Simulation summary

Task: estimate the r2SCAN result for Co3Ga2Ge in Cmmm.
Answer: largest atomic magnetic moment 0.76 μB, saturation magnetization 0.32 T, modulus of the electron spin polarization P(E$_{F}$) 24 % and min(E$_{non}$-FM) − E$_{FM}$ 18 meV per magnetic atom